Computed values

Task: estimate the PBEsol on HSE06 geometries result for $\mathrm{S_{O}}$–$\mathrm{Y_{Hf}}$ in monoclinic HfO$_2$ (space group P2$_1$/c, #14) (charge 0, spin 1/2, on the O site with 3 Hf at a mean 2.08 Å, about C1 symmetry, nucleus: Hf with 6 O at 2.05 to 2.24 Å and 1 S at 2.44 Å, 2.44 Å from the atom with the most spin) (remark: this charge is never the stable one; the isotropic part lacks core polarization).
Answer: ¹⁷⁷Hf Fermi contact hyperfine interaction 8.64 MHz and ¹⁷⁷Hf anisotropic hyperfine parameter b (A∥ = a + 2b) 3.09 MHz